First-principles data

| formula | symmetry | theory | result |
|---|---|---|---|
| La3Al4Ge4 | C2/m, no. 12 | DFT (r2SCAN) | Im ε_inter at ħω = 0.5 eV 79; Im ε_inter at ħω = 0.75 eV 57; Im ε_inter at ħω = 1 eV 42; Im ε_inter at ħω = 1.25 eV 34; Im ε_inter at ħω = 1.5 eV 29; Im ε_inter at ħω = 2 eV 17 |
| Pt2Cu3Zn8 | C2/m, no. 12 | DFT (r2SCAN) | Im ε_inter at ħω = 3 eV 12; Im ε_inter at ħω = 5 eV 5.9 |
| Hf2Ir3Al | P63/mmc, no. 194 | DFT (r2SCAN) | Im ε_inter at ħω = 0.5 eV 59; Im ε_inter at ħω = 0.75 eV 41; Im ε_inter at ħω = 1 eV 27; Im ε_inter at ħω = 1.25 eV 35; Im ε_inter at ħω = 1.5 eV 36; Im ε_inter at ħω = 2 eV 22 |
| Ni8GaAs2 | Immm | DFT (r2SCAN) | Im ε_inter at ħω = 3 eV 9.7; Im ε_inter at ħω = 5 eV 7.1 |
| Hf4C3P | R-3m, no. 166 | DFT (r2SCAN) | Im ε_inter at ħω = 0.5 eV 1.3; Im ε_inter at ħω = 0.75 eV 6.1; Im ε_inter at ħω = 1 eV 11; Im ε_inter at ħω = 1.25 eV 23; Im ε_inter at ħω = 1.5 eV 26; Im ε_inter at ħω = 2 eV 12 |
| Y2MgZn2 | Cmmm, no. 65 | DFT (r2SCAN) | Im ε_inter at ħω = 0.5 eV 60; Im ε_inter at ħω = 0.75 eV 34; Im ε_inter at ħω = 1 eV 22; Im ε_inter at ħω = 1.25 eV 17; Im ε_inter at ħω = 1.5 eV 18; Im ε_inter at ħω = 2 eV 14 |
| ZrTiAu2Ge4 | P4mm | DFT (r2SCAN) | Im ε_inter at ħω = 0.5 eV 56; Im ε_inter at ħω = 0.75 eV 56; Im ε_inter at ħω = 1 eV 53; Im ε_inter at ħω = 1.25 eV 39; Im ε_inter at ħω = 1.5 eV 38; Im ε_inter at ħω = 2 eV 29 |
| TcRu3 | P63/mmc, no. 194 | DFT (r2SCAN) | Im ε_inter at ħω = 0.5 eV 157; Im ε_inter at ħω = 0.75 eV 60; Im ε_inter at ħω = 1 eV 42; Im ε_inter at ħω = 1.25 eV 36; Im ε_inter at ħω = 1.5 eV 35; Im ε_inter at ħω = 2 eV 50 |
| BaAu2GaAl | P4/nmm, no. 129 | DFT (r2SCAN) | Im ε_inter at ħω = 3 eV 5.5; Im ε_inter at ħω = 5 eV 6.4 |
| Au3Zn8 | C2/m, no. 12 | DFT (r2SCAN) | Im ε_inter at ħω = 3 eV 10; Im ε_inter at ħω = 5 eV 3.2 |
| ZrNiAl-type ErAgSn | - | DFT (r2SCAN) | Im ε_inter at ħω = 0.5 eV 18; Im ε_inter at ħω = 0.75 eV 16; Im ε_inter at ħω = 1 eV 19; Im ε_inter at ħω = 1.25 eV 24; Im ε_inter at ħω = 1.5 eV 23; Im ε_inter at ħω = 2 eV 19 |
| TiVIn2 | P4/mmm, no. 123 | DFT (r2SCAN) | Im ε_inter at ħω = 3 eV 15; Im ε_inter at ħω = 5 eV 13 |
| Ca2Ni3B6 | Cmmm, no. 65 | DFT (r2SCAN) | Im ε_inter at ħω = 3 eV 11; Im ε_inter at ħω = 5 eV 4.4 |
| Nb4Mn3Ru | Pmmm, no. 47 | DFT (r2SCAN) | Im ε_inter at ħω = 0.5 eV 38; Im ε_inter at ħω = 0.75 eV 27; Im ε_inter at ħω = 1 eV 26; Im ε_inter at ħω = 1.25 eV 26; Im ε_inter at ħω = 1.5 eV 32; Im ε_inter at ħω = 2 eV 45 |
| MgZr2Rh2 | P4/mbm, no. 127 | DFT (r2SCAN) | Im ε_inter at ħω = 0.5 eV 81; Im ε_inter at ħω = 0.75 eV 40; Im ε_inter at ħω = 1 eV 32; Im ε_inter at ħω = 1.25 eV 24; Im ε_inter at ħω = 1.5 eV 17; Im ε_inter at ħω = 2 eV 17 |
| La2YAu2 | P4/mbm | DFT (r2SCAN) | Im ε_inter at ħω = 3 eV 4.4; Im ε_inter at ħω = 5 eV 6.0 |